Computed values

Formula, Space group, Method, Remark, D(E) averaged from about 0.2 eV below to about 0.2 eV above E_F [states/eV per atom], Average Fermi velocity [10⁵ m/s], Polycrystalline shear modulus in the Voigt-Reuss-Hill approximation [GPa], Polycrystalline Young's modulus (Hill) [GPa], Single-crystal elastic constant C11 [GPa], Single-crystal elastic constant C12 [GPa]
Nb₂MoNi, Fm3̄m, HSE06, "doubtful: the cells may be in different spin or electronic states, so their differences needn't come from the stated change", 0.803, 3.915, 63.12, 172.5, 281.6, 182.2